DFT results

Within rev-vdW-DF2, the reaction Ru(EtCp)2* → Ru(cyclo[C(CHCH3)CHCHCHCH])(EtCp)* + H* on Ru(0001) precovered with 10.1 H per nm² (periodic surface cell of 1.59 square nanometres) (remark: this method missed its lab check on clean surfaces' barriers; the search may have missed a lower arrangement of the layer) is found to have a forward barrier Ea,fwd, referenced to the adsorbed reactant of 0.51 eV and a ΔEa,app (covered − clean), with gas-phase reference states of 0.32 eV.
the reaction cyclo[CH2CH2CH2CHCHCH]* → chd* + H* on Mo(110) (chd: 1,3-cyclohexadiene) was studied in r²SCAN+rVV10//rev-vdW-DF2 (remark: the same calculation in rev-vdW-DF2 missed its lab check), where its forward barrier Ea,fwd, referenced to the adsorbed reactant equals 0.33 eV.